Calculated properties

In2GaAlAsP3 in Pmm2, No. 25 was studied in GGA-PBE, where its density equals 4.241 g cm⁻³, its average nearest-neighbor distance equals 2.459 Å, its lattice parameter a equals 4.091 Å, its cell length b equals 8.156 Å, its unit-cell parameter c equals 5.799 Å and its mean separation ⟨d⟩ between arsenic and its 4 closest neighbors equals 2.553 Å.
Ni2CuAg3 in Amm2, No. 38 was studied in GGA-PBEsol, where its density equals 10.21 g cm⁻³, its average nearest-neighbor distance equals 2.577 Å, its lattice parameter a equals 3.821 Å, its cell length b equals 3.822 Å, its unit-cell parameter c equals 11.24 Å and its mean separation ⟨d⟩ between copper and its 12 closest neighbors equals 2.695 Å.
Within GGA-PBE, Zr2VRe3 in P6_3/mmc, No. 194 is found to have a density of 12.67 g cm⁻³, an average nearest-neighbor distance of 2.766 Å, a lattice parameter a of 5.311 Å, a unit-cell parameter c of 8.497 Å and a mean separation ⟨d⟩ between zirconium and its 16 closest neighbors of 3.125 Å.
Within GGA-PBEsol, InGaN2 in P-4m2, No. 115 is found to have a density of 6.628 g cm⁻³, an average nearest-neighbor distance of 2.014 Å, a mean separation ⟨d⟩ between indium and its 4 closest neighbors of 2.140 Å and a mean separation ⟨d⟩ between gallium and its 4 closest neighbors of 1.972 Å.
MgCdSe2O8 in C2/m, No. 12 was studied in GGA-PBE, where its density equals 4.204 g cm⁻³, its average nearest-neighbor distance equals 1.748 Å, its lattice parameter a equals 8.507 Å, its cell length b equals 5.581 Å, its unit-cell parameter c equals 7.032 Å and its angle β between the conventional lattice vectors a and c equals 90.26 degrees.
TiCo6Si3Ge3 in P3m1 was studied in GGA-PBEsol, where its density equals 7.538 g cm⁻³, its average nearest-neighbor distance equals 2.373 Å, its lattice parameter a equals 4.881 Å, its unit-cell parameter c equals 7.512 Å, its mean separation ⟨d⟩ between germanium and its 6 closest neighbors equals 2.408 Å and its mean separation ⟨d⟩ between silicon and its 6 closest neighbors equals 2.400 Å.
Be4SeS3 in P-43m, No. 215 was studied in GGA-PBE, where its density equals 2.874 g cm⁻³, its average nearest-neighbor distance equals 2.139 Å, its lattice parameter a equals 4.960 Å, its mean separation ⟨d⟩ between selenium and its 4 closest neighbors equals 2.206 Å and its mean separation ⟨d⟩ between sulfur and its 4 closest neighbors equals 2.129 Å.
Within GGA-PBEsol, Mg2AgLa in Fm-3m, No. 225 is found to have a density of 5.342 g cm⁻³, an average nearest-neighbor distance of 3.101 Å, a lattice parameter a of 7.162 Å, a mean separation ⟨d⟩ between magnesium and its 8 closest neighbors of 3.101 Å and a mean separation ⟨d⟩ between silver and its 8 closest neighbors of 3.101 Å.
LaYTaNbO8 in C2, No. 5 was studied in GGA-PBEsol, where its density equals 6.809 g cm⁻³, its average nearest-neighbor distance equals 1.972 Å, its lattice parameter a equals 7.070 Å, its cell length b equals 11.14 Å, its unit-cell parameter c equals 5.089 Å and its angle β between the conventional lattice vectors a and c equals 130.0 degrees.
Within r²SCAN, Ga3Al3As3Sb2P in P31m is found to have a density of 4.502 g cm⁻³, an average nearest-neighbor distance of 2.452 Å, a lattice parameter a of 7.069 Å, a unit-cell parameter c of 6.728 Å, a mean separation ⟨d⟩ between antimony and its 4 closest neighbors of 2.628 Å and a mean separation ⟨d⟩ between phosphorus and its 4 closest neighbors of 2.366 Å.
ScGaO3 in Cm, No. 8 was studied in GGA-PBEsol, where its density equals 4.830 g cm⁻³, its average nearest-neighbor distance equals 1.944 Å, its lattice parameter a equals 11.78 Å, its cell length b equals 3.090 Å, its unit-cell parameter c equals 6.418 Å and its angle β between the conventional lattice vectors a and c equals 106.7 degrees.
Within GGA-PBE, La3ScGe4Si4 in C222, No. 21 is found to have a density of 5.444 g cm⁻³, an average nearest-neighbor distance of 2.652 Å, a lattice parameter a of 5.866 Å, a cell length b of 15.34 Å, a unit-cell parameter c of 5.861 Å and a mean separation ⟨d⟩ between lanthanum and its 12 closest neighbors of 3.254 Å.
Within GGA-PBE, Cs2LiSbI5Br in Pm, No. 6 is found to have a density of 4.020 g cm⁻³, an average nearest-neighbor distance of 3.090 Å, a lattice parameter a of 5.905 Å, a cell length b of 12.94 Å, a unit-cell parameter c of 5.993 Å and an angle β between the conventional lattice vectors a and c of 90.17 degrees.
Within DFT-LDA, HfSi2N4 in R3m, No. 160 is found to have a density of 6.982 g cm⁻³, an average nearest-neighbor distance of 1.859 Å, a lattice parameter a of 5.720 Å, a unit-cell parameter c of 14.64 Å and a mean separation ⟨d⟩ between hafnium and its 4 closest neighbors of 2.046 Å.
Within GGA-PBEsol, CsKCd2Cl6 in Fm-3m, No. 225 is found to have a density of 3.633 g cm⁻³, an average nearest-neighbor distance of 2.807 Å, a lattice parameter a of 10.37 Å, a mean separation ⟨d⟩ between cesium and its 12 closest neighbors of 3.666 Å and a mean separation ⟨d⟩ between potassium and its 12 closest neighbors of 3.666 Å.
Within r²SCAN, AlInGaPSb2 in C222_1, No. 20 is found to have a density of 4.846 g cm⁻³, an average nearest-neighbor distance of 2.566 Å, a lattice parameter a of 6.068 Å, a cell length b of 18.12 Å, a unit-cell parameter c of 6.057 Å and a mean separation ⟨d⟩ between indium and its 4 closest neighbors of 2.706 Å.
AlGa2B3N3P3 in P31m, No. 157 was studied in GGA-PBE, where its density equals 3.885 g cm⁻³, its average nearest-neighbor distance equals 1.783 Å, its lattice parameter a equals 5.535 Å, its unit-cell parameter c equals 5.377 Å, its mean separation ⟨d⟩ between aluminum and its 3 closest neighbors equals 1.905 Å and its mean separation ⟨d⟩ between gallium and its 3 closest neighbors equals 1.992 Å.
ZrTi3S8 in Cmmm, No. 65 was studied in GGA-PBE, where its density equals 3.283 g cm⁻³, its average nearest-neighbor distance equals 2.391 Å, its lattice parameter a equals 8.432 Å, its cell length b equals 8.433 Å, its unit-cell parameter c equals 6.990 Å and its mean separation ⟨d⟩ between sulfur and its 3 closest neighbors equals 2.460 Å.
Within GGA-PBEsol, In3GaPAs2Sb in Pm, No. 6 is found to have a density of 5.396 g cm⁻³, an average nearest-neighbor distance of 2.537 Å, a lattice parameter a of 7.395 Å, a cell length b of 4.281 Å, a unit-cell parameter c of 7.401 Å and an angle β between the conventional lattice vectors a and c of 109.7 degrees.
In2Al2SbPAs2 in Pm, No. 6 was studied in r²SCAN, where its density equals 4.632 g cm⁻³, its average nearest-neighbor distance equals 2.492 Å, its lattice parameter a equals 5.934 Å, its cell length b equals 4.196 Å, its unit-cell parameter c equals 8.439 Å and its angle β between the conventional lattice vectors a and c equals 90.30 degrees.
Si4Ge3C in P-43m was studied in GGA-PBE, where its density equals 3.851 g cm⁻³, its average nearest-neighbor distance equals 2.164 Å, its lattice parameter a equals 5.284 Å, its mean separation ⟨d⟩ between germanium and its 4 closest neighbors equals 2.387 Å and its mean separation ⟨d⟩ between carbon and its 4 closest neighbors equals 2.030 Å.
K2WBr6 in Fm-3m, No. 225 was studied in r²SCAN, where its density equals 4.412 g cm⁻³, its average nearest-neighbor distance equals 2.779 Å, its lattice parameter a equals 10.37 Å and its mean nearest-neighbor distance dNN(Br) equals 2.525 Å.
Within GGA-PBE, Hf2ZrSnTi4O16 in C2, No. 5 is found to have a density of 6.407 g cm⁻³, an average nearest-neighbor distance of 1.902 Å, a lattice parameter a of 7.031 Å, a cell length b of 10.62 Å, a unit-cell parameter c of 7.043 Å and an angle β between the conventional lattice vectors a and c of 90.00 degrees.
Al6AsP5 in P31m, No. 157 was studied in GGA-PBE, where its density equals 2.546 g cm⁻³, its average nearest-neighbor distance equals 2.391 Å, its lattice parameter a equals 6.777 Å, its unit-cell parameter c equals 6.423 Å, its mean separation ⟨d⟩ between phosphorus and its 4 closest neighbors equals 2.388 Å and its mean separation ⟨d⟩ between arsenic and its 4 closest neighbors equals 2.464 Å.
Within GGA-PBEsol, Ba2SrCl6 in P-62m, No. 189 is found to have a density of 3.961 g cm⁻³, an average nearest-neighbor distance of 3.065 Å, a lattice parameter a of 7.932 Å, a unit-cell parameter c of 4.423 Å, a mean separation ⟨d⟩ between barium and its 9 closest neighbors of 3.193 Å and a mean separation ⟨d⟩ between strontium and its 9 closest neighbors of 3.047 Å.
In4Ga4As4Bi3Sb in R3m, No. 160 was studied in GGA-PBEsol, where its density equals 6.283 g cm⁻³, its average nearest-neighbor distance equals 2.566 Å, its lattice parameter a equals 8.739 Å, its unit-cell parameter c equals 21.41 Å, its mean separation ⟨d⟩ between bismuth and its 4 closest neighbors equals 2.752 Å and its mean separation ⟨d⟩ between antimony and its 4 closest neighbors equals 2.707 Å.
Ir2PdNiSiGe3 in Pm was studied in GGA-PBEsol, where its density equals 11.24 g cm⁻³, its average nearest-neighbor distance equals 2.411 Å, its lattice parameter a equals 5.454 Å, its cell length b equals 3.537 Å, its unit-cell parameter c equals 6.092 Å and its angle β between the conventional lattice vectors a and c equals 90.36 degrees.
Within GGA-PBE, L1₂-ordered AgPd3 is found to have a density of 11.19 g cm⁻³, an average nearest-neighbor distance of 2.819 Å, a lattice parameter a of 3.987 Å, a mean separation ⟨d⟩ between silver and its 12 closest neighbors of 2.819 Å and a mean separation ⟨d⟩ between palladium and its 12 closest neighbors of 2.819 Å.
Within PBE+D3(BJ), AsI3 in R-3 (remark: doubtful) is found to have a density of 5.213 g cm⁻³ and a unit-cell parameter c of 20.02 Å. Experimentally, it has a density of 4.73 g/cm³ (hexagonal, 298 K) and c = 21.39 Å (BiI3 type).
Within GGA-PBEsol, Pb2GeSi9C12 in P3m1, No. 156 is found to have a density of 5.291 g cm⁻³, an average nearest-neighbor distance of 1.930 Å, a lattice parameter a of 6.395 Å, a unit-cell parameter c of 7.833 Å, a mean separation ⟨d⟩ between lead and its 4 closest neighbors of 2.159 Å and a mean separation ⟨d⟩ between germanium and its 4 closest neighbors of 1.986 Å.
Sn3Se5S in R3, No. 146 was studied in PBE+D3(BJ), where its density equals 5.760 g cm⁻³, its average nearest-neighbor distance equals 2.671 Å, its lattice parameter a equals 6.602 Å, its unit-cell parameter c equals 17.94 Å, its mean separation ⟨d⟩ between sulfur and its 3 closest neighbors equals 2.610 Å and its mean separation ⟨d⟩ between selenium and its 3 closest neighbors equals 2.726 Å.
Within GGA-PBE, Hf2ZrTiO8 in P-42m is found to have a density of 7.890 g cm⁻³, an average nearest-neighbor distance of 2.005 Å, a lattice parameter a of 5.079 Å, a unit-cell parameter c of 5.092 Å, a mean separation ⟨d⟩ between zirconium and its 8 closest neighbors of 2.227 Å and a mean separation ⟨d⟩ between hafnium and its 8 closest neighbors of 2.214 Å.